Simulation summary

At the r2SCAN level, the (1 0 0) face of Ni$_4$Cu$_3$Zn intermetallic [I4/mmm] (4.0-Å-thick slab) (remark: doubtful) shows a density of states within about 0.2 eV of the Fermi level of 0.807 states/eV per atom.

At the HSE06 level, the (0 1 0) face of Y$_6$Sb$_5$Se [C2/m] (12.8-Å-thick slab) shows a density of states within about 0.2 eV of the Fermi level of 0.226 states/eV per atom.